{"compound": "Zn₅S₃SeTe", "space_group": "Imm2", "system": "-1.5% biaxial strain parallel to (001)", "method": "LAK", "volume [Å³/atom]": 22.5}
{"compound": "WTa₂", "space_group": "P3̄m1", "method": "DFT (LDA)", "lowest optical phonon at the zone centre (negative if imaginary) [cm⁻¹]": 124.4}